Task: estimate the WC result for Nb5Si3 [Fmmm].
Answer: density of states within about 0.4 eV of the Fermi level 0.431 states/eV per atom

Task: estimate the HSE06+D3(BJ) result for orthorhombic WTe2.
Answer: volume 24 Å³/atom

Q: What does TM give for a neutral Te vacancy in a sheet of Sn2S3Te (36-atom cell)?
A: The computed widest gap near the Fermi level is 0.757 eV and the computed gap between filled and empty levels is 0.000 eV.

Q: What does r2SCAN+SOC give for the (100) surface of LaRhGa3 [I4mm] (4.3 Å film)?
A: The work function is 4.0 eV.

Q: What does r2SCAN+D3(BJ) give for HfSHBr [R3m]?
A: The volume is 18 Å³/atom.

Q: What does PBEsol give for Na2LiNb3Rh3In3 [Imm2, no. 44]?
A: The shear modulus (Hill average) is 61.00 GPa, the Young's modulus (Hill average) is 159.5 GPa, the highest zone-centre vibration of the computed cell is 410.6 cm⁻¹, the energy of mixing from LiNbRhIn and NaNbRhIn in the F-43m structure is 4.642 meV/atom, the Poisson's ratio (Hill average) is 0.308 and the longitudinal speed of sound in a polycrystal is 5.125 km/s.

Task: estimate the GW (G₀W₀@r2SCAN) result for a (11-20)-oriented surface of RbLaSe2 [R-3m, no. 166] (8.8 Å slab).
Answer: computed band gap 4.3 eV

Task: estimate the PBEsol result for the (010) surface of PdNiTe [Pnma] (3.7 Å film) (remark: doubtful: the gap is so narrow that the bands may be crossed or inverted).
Answer: computed band gap 0.0 eV

Q: What does r2SCAN+rVV10 give for a (11-20)-oriented surface of SrAl [R-3m, no. 166] (6.7 Å slab)?
A: The density of states within about 0.2 eV of the Fermi level is 0.771 states/eV per atom.

Q: What does PET-MAD-S 1.6 (machine-learned potential) give for a neutral Ge interstitial in GeSi7 [P2/c] (32-atom cell, Si-rich)?
A: The formation energy is 4.4 eV.

Q: What does vdW-DF-cx give for Mg_Ga (q = 0) in MgRuNiGa [F-43m, no. 216] (32-atom supercell, referenced to the pure elements) (remark: doubtful: it includes the strain energy of another functional's geometry)?
A: The formation energy is 1.2 eV.

Task: estimate the rev-vdW-DF2 result for a (11-20)-oriented surface of IrNiSi4 [R-3m, no. 166] (7.8 Å slab) (remark: doubtful: it includes the strain energy of another functional's geometry).
Answer: surface energy 1.5 J/m2

Q: What does rMS-RPBEl give for alpha-Ge3N4 (remark: doubtful: it includes the strain energy of another functional's geometry)?
A: The formation energy is 0.0 eV/atom.
In experiments on Ge3N4 (phase not stated), the formation enthalpy is -65.3 kJ/mol, or -0.0967 eV/atom (298 K).

Task: estimate the PBEsol result for a (1 0 0)-oriented surface of LuMn2Ge2 [I4/mmm, no. 139] (5.8 Å slab).
Answer: work function 4.3 eV

Task: estimate the SevenNet-l3i5 (machine-learned potential) result for NbV2B6 [R-3m].
Answer: shear modulus (Hill average) 149.7 GPa, Young's modulus (Hill average) 384.1 GPa, highest zone-centre vibration of the computed cell 888.9 cm⁻¹, energy of mixing from VB2 and NbB2 in the P6/mmm structure 36.17 meV/atom, Poisson's ratio (Hill average) 0.283 and longitudinal speed of sound in a polycrystal 9.349 km/s

Task: estimate the r2SCAN+rVV10 result for half-Heusler ZrNiGe [F-43m].
Answer: hole mass (harmonic mean over directions) 0.540 m_e

Q: What does PBEsol give for the (010) surface of BaIn2Ga [Amm2] (12.6 Å film)?
A: The density of states within about 0.2 eV of the Fermi level is 0.452 states/eV per atom.

Task: estimate the r2SCAN result for Vac_Cd (q = 0) (site 7 of 7) in Cd7S3SeTe3 [R3m, no. 160] (42 atoms/cell) (remark: doubtful: the moment doesn't fit the electron count, so bands are partly filled on this k-mesh).
Answer: net spin moment of the cell 0.638 μB and largest spin moment on one atom 0.220 μB

Task: estimate the mBEEF result for a neutral Ta vacancy in Ta3Mo5 [Im-3m] (32-atom cell, Ta-rich) (remark: doubtful: it includes the strain energy of another functional's geometry).
Answer: formation energy 5.1 eV

Q: What does PBEsol give for ordered CoNiGe0.5Si1.5 [Pm, no. 6]?
A: The density of states within about 0.4 eV of the Fermi level is 0.358 states/eV per atom.

Task: estimate the LDA result for Sc2Co3Ga [P63/mmc, no. 194].
Answer: density of states within about 0.4 eV of the Fermi level 1.181 states/eV per atom, spin polarisation near the Fermi level -38.29 % and largest spin moment on one atom 0.782 μB

Task: estimate the PBEsol+DMFT result for a (1 0 0)-oriented surface of ScMnGe [P4/nmm, no. 129] (9.5 Å slab).
Answer: largest lasting moment of a d shell in the paramagnet 2.953 μB and largest instantaneous moment of a d shell 3.231 μB

Task: estimate the r2SCAN result for Ta2Ti3Pt3 [Cmmm, no. 65].
Answer: density of states within about 0.4 eV of the Fermi level 0.941 states/eV per atom and energy of mixing from Ta5Pt3 and Ti5Pt3 in the Cmmm structure 12.09 meV/atom

Task: estimate the LDA result for Vac_Sn (q = 0) (site 1 of 2) in SnSi6 [Cm, no. 8] (42-atom simulation cell, Sn-rich chemical potentials) (remark: doubtful: it includes the strain energy of another functional's geometry).
Answer: formation energy 2.6 eV

Task: estimate the r2SCAN result for Si substituting for Ga in InGaS3 [P61] (1 in 6).
Answer: lattice constant a 6.776 Å, lattice constant c 18.01 Å, mean distance from the doped site to its 4 nearest neighbours 2.138 Å and change in volume per atom -0.081 %

Q: What does PBEsol give for Sn substituting for Ti in TiSi2 [P3212] (1 in 9)?
A: The substitution energy is 4.0 eV.

Task: estimate the PBEsol result for Y3Rh2Au3 [P-62m, no. 189].
Answer: lowest optical phonon at the zone centre (negative if imaginary) 68.04 cm⁻¹

Task: estimate the r2SCAN+rVV10 result for C_i (q = 0) in NiAg2Cu5 [Pmmm, no. 47] (32-atom supercell, referenced to the pure elements).
Answer: formation energy 1.2 eV

Q: What does PBEsol give for Sr5Si2As [I4/mcm, no. 140] (remark: doubtful: it relaxed to a cell whose proportions differ from the given one's by over 8%)?
A: The density of states within about 0.4 eV of the Fermi level is 0.369 states/eV per atom.

Task: estimate the PET-OMat-S (machine-learned potential) result for Ta5Sb4 [I4/m].
Answer: formation energy -0.1 eV/atom

Q: What does PET-OMat-S (machine-learned potential) give for a (1 1 0)-oriented surface of TiSnS3Se [Imm2, no. 44] (15.1 Å slab)?
A: The surface energy is 0.2 J/m2.

Q: What does PBEsol give for Ti_Sc (next to 6 S) in ordered ScSe0.25S0.75 [Pm-3m, no. 221] (1 in every 16 substituted) (remark: doubtful)?
A: The substitution energy is 1.5 eV.